First-principles data

compound & symmetry & method & remark & E$_{form}$ [eV/atom] & measured \\
\hline
Ta$_{4}$P$_{4}$Te$_{3}$Se & C2 & PET-MAD-S 1.6 (machine-learned potential) & - & -0.57 & - \\
C15 Cr$_{2}$Nb & - & HSE06 & - & 0.70 & formation enthalpy = -5 kcal/mol, or -0.0723 eV/atom (298 K) \\
VPd7 & Fm-3m & HSE06 & - & -0.25 & - \\
Hg$_{2}$PdRb$_{2}$Cl$_{8}$ & C2/m & PET-OMat-S (machine-learned potential) & - & -1.21 & - \\
MgCaSrPSb & Cmc2$_{1}$ & OFR2 & - & -1.09 & - \\
NiAgP & P4/nmm & PBEsol & - & -0.18 & - \\
Cd2Zn2S3Se & Cmm2 & MACE-MPA-0 (machine-learned potential) & - & -0.70 & - \\
PbAl$_{3}$Ta$_{2}$ & Fmmm & rVV10 & - & 0.20 & - \\
RuTiNbC & P$\bar{6}$m2 & r²SCAN & - & -0.57 & - \\
Zn$_{2}$Mg$_{3}$S$_{5}$ & R$\bar{3}$m & PBEsol & - & -1.11 & - \\
BaLaCu4 & P6/mmm & AM05 & - & -0.01 & - \\
MgCu$_{2}$SiSeSTe$_{2}$ & Cm & HSE06 & - & -0.56 & - \\
KAg2RhF6 & R-3 & r²SCAN & - & -1.83 & - \\
Ga$_{4}$AsBi$_{3}$ & R3m & LDA & - & 0.01 & - \\
Rh$_{3}$Ca$_{2}$Sb & R$\bar{3}$m & HSE06 & - & -0.78 & - \\
Fe$_{4}$HfMg & F$\bar{4}$3m & HSE06 & doubtful: it includes the strain energy of another functional's geometry & 0.04 & - \\
SnZnBeSiAs$_{4}$ & I$\bar{4}$ & PBEsol & - & -0.15 & - \\
InSbS$_{2}$Se & P2$_{1}$/m & PBEsol+D3(BJ) & doubtful: it includes the strain energy of another functional's geometry & -0.37 & - \\
TaLuN$_{2}$O & Fmm2 & HSE06 & - & -1.91 & - \\
Ni$_{7}$Ag & P4/mmm & vdW-DF-cx & doubtful: it includes the strain energy of another functional's geometry & 0.10 & - \\
SrSiAs$_{2}$ & I$\bar{4}$2d & PET-OMat-S (machine-learned potential) & - & -0.60 & - \\
AuNa$_{4}$Cl$_{3}$ & Pm$\bar{3}$m & AM05 & - & -1.28 & - \\
Fe$_{3}$TiTaSc & I4/mmm & PBEsol & - & -0.32 & - \\
SrPd7 & Fm-3m & SG4 & - & -0.11 & - \\
CrPb2 & P6222 & SevenNet-l3i5 (machine-learned potential) & not the ground state & 0.47 & - \\
B2Al3N3P2 & R3m & HSE06 & - & -0.51 & - \\
MgY2N & P63/mmc & HSE06 & doubtful: it includes the strain energy of another functional's geometry & -0.86 & - \\
NiMnCo$_{2}$B$_{2}$ & Fmm2 & MACE-MPA-0 (machine-learned potential) & - & -0.29 & - \\
Al$_{12}$Mn & Im$\bar{3}$ & HSE06 & - & 0.04 & - \\
RuBiSe & P21/c & vdW-DF3-opt1 & doubtful: it includes the strain energy of another functional's geometry & -0.25 & - \\
Al$_{6}$CuAgBa$_{2}$ & R$\bar{3}$m & LDA & doubtful: it includes the strain energy of another functional's geometry & -0.16 & - \\
ZnCd$_{2}$S$_{2}$Te & I$\bar{4}$m2 & r²SCAN & - & -0.72 & - \\